Formula & Symmetry & Method & Remark & Highest optical phonon frequency at Γ [1/cm] \\
\hline
Hf-Ag-Zn compound HfAgZn & I4mm & DFT (PBEsol) & without LO-TO splitting & 180 \\
ordered Cd$_{0.4}$Zn$_{0.6}$S$_{0.2}$Te$_{0.8}$ & R3m & DFT (PBEsol) & without LO-TO splitting & 303 \\
Sr$_{2}$CaBN$_{3}$ & P4/mmm & DFT (PBEsol) & without LO-TO splitting & 1684 \\
Ti-Co-Cu compound Ti$_{4}$CoCu$_{3}$ & I4mm & DFT (PBEsol) & without LO-TO splitting & 298 \\
Fe-Rh compound Fe$_{5}$Rh & C2/m & DFT (PBEsol) & without LO-TO splitting & 313 \\
Pb2SnSTe2 & P3m1 & DFT (PBEsol) & without LO-TO splitting & 176 \\
lanthanum gallium oxide (La$_{3}$GaO) & C2/m & MACE-MPA-0 (machine-learned potential) & without LO-TO splitting & 293 \\
Mg-Zr compound Mg$_{3}$Zr$_{4}$ & I4/mmm & DFT (PBEsol) & without LO-TO splitting & 232 \\
barium tantalum arsenide (Ba$_{2}$TaAs$_{3}$) & Cmcm & PET-OMAD-S (machine-learned potential) & doubtful: it relaxed to a cell whose proportions differ from the given one's by over 8%; without LO-TO splitting & 256 \\
BaMg2Ag2Ga2 & R-3m & DFT (PBEsol) & without LO-TO splitting & 263 \\
manganese titanium sulfide (Mn$_{2}$TiS$_{4}$) & C2/m & DFT (PBEsol) & without LO-TO splitting & 367 \\
chromium indium chloride (Cr$_{2}$InCl$_{6}$) & P$\bar{3}$1m & PET-OMat-S (machine-learned potential) & without LO-TO splitting & 279 \\
scandium indium sulfide (Sc$_{2}$In$_{2}$S) & R$\bar{3}$m & DFT (PBEsol) & without LO-TO splitting & 372 \\
Sc-Ag-Ga compound Sc$_{3}$Ag$_{2}$Ga$_{4}$ & C2/m & DFT (PBEsol) & without LO-TO splitting & 242 \\
FeCo4Ni4 & I4/mmm & DFT (PBEsol) & without LO-TO splitting & 285 \\
ordered Ca$_{2}$NCl$_{0.5}$I$_{0.5}$ & R$\bar{3}$m & DFT (PBEsol) & without LO-TO splitting & 484 \\
Ni-Al compound Ni$_{7}$Al$_{3}$ & C2/m & DFT (PBEsol) & without LO-TO splitting & 368 \\
cesium thallium telluride (CsTlTe) & P3m1 & DFT-LDA & without LO-TO splitting & 98 \\
PtPd2Ag6 & C2/m & PET-OMat-S (machine-learned potential) & without LO-TO splitting & 171 \\
GaAl$_{3}$BAs$_{5}$ & Imm2 & DFT (PBEsol) & without LO-TO splitting & 564 \\
Pb$_{3}$S$_{2}$Se & C2/c & DFT (PBEsol) & without LO-TO splitting & 209 \\
Nb-Au compound NbAu$_{2}$ & I4/mmm & rVV10+SOC & without LO-TO splitting & 189 \\
cesium nickel chloride (Cs$_{2}$NiCl$_{5}$) & I4mm & PET-OMat-S (machine-learned potential) & without LO-TO splitting & 338 \\
Sr-La-Ag compound SrLa$_{4}$Ag$_{5}$ & P4/mmm & DFT (PBEsol) & without LO-TO splitting & 115 \\